First-principles data

1. AlSbO4 (#113): HSE06 calculated band-gap energy 1.68 eV
2. Na2AuAs (Cmcm): r²SCAN+rVV10 density 6.01 g/cm³, decomposition energy (negative if stable) -76 meV/atom, crystal binding energy relative to isolated atoms 2.84 eV atom⁻¹